Simulation summary

Task: estimate the DFT-r2SCAN result for monoclinic AgCl<sub>4</sub>Li<sub>3</sub> [Cm].
Answer: magnetization M 0.00 μB per atom

Task: estimate the r²SCAN+D4 result for orthorhombic hafnium nitride bromide (HfNBr) [Pmmn].
Answer: magnetization M 0.00 μB per atom

Task: estimate the r²SCAN+rVV10 result for trigonal Bi<sub>2</sub>Ca<sub>3</sub>Cl<sub>12</sub> [P312].
Answer: magnetization M 0.00 μB per atom

Task: estimate the DFT-PBE result for orthorhombic platinum digermanide (PtGe<sub>2</sub>) [Pnnm].
Answer: magnetization M 0.00 μB per atom

Q: What does DFT-r2SCAN give for monoclinic F<sub>7</sub>PbTa [P2<sub>1</sub>/m]?
A: The magnetization M is 0.00 μB per atom.

Q: What does DFT-r2SCAN give for Re2RuOs2 [Ama2]?
A: The magnetization M is 0.00 μB per atom.

Q: What does DFT-r2SCAN give for monoclinic CaHf<sub>11</sub>N<sub>16</sub>Rb<sub>2</sub> [P2/m]?
A: The magnetization M is 0.00 μB per atom.

Task: estimate the r²SCAN+rVV10 result for Ca2BiI [R-3m].
Answer: magnetization M 0.00 μB per atom

Q: What does r²SCAN+rVV10 give for monoclinic zinc tungsten oxide (ZnWO<sub>4</sub>) [P2/c]?
A: The magnetization M is 0.00 μB per atom.

Q: What does DFT-r2SCAN give for cubic CRh<sub>3</sub>Tl [Pm-3m]?
A: The magnetization M is 0.00 μB per atom.

Q: What does DFT-r2SCAN give for antifluorite diiridium phosphide?
A: The magnetization M is 0.00 μB per atom.

Task: estimate the DFT-PBE result for LaPd [Pm-3m].
Answer: magnetization M 0.00 μB per atom